First-principles data

ordered Ga₂Al₀.₅In₀.₅ScO₆ (space group P1) by DFT-PBEsol -> ρ 5.107 g/cm3, mean NN distance 1.879 Å, a 6.325 Å, cell parameter along the b axis 6.453 Å, unit-cell edge length c 6.714 Å, mean Al–neighbor distance (4 nearest neighbors) 1.775 Å
ordered Sn₀.₂₅Ge₀.₇₅O₂ (space group Immm) by DFT-PBEsol -> ρ 6.337 g/cm3, mean NN distance 1.909 Å, a 5.949 Å, cell parameter along the b axis 6.353 Å, unit-cell edge length c 6.442 Å, mean Sn–neighbor distance (6 nearest neighbors) 2.024 Å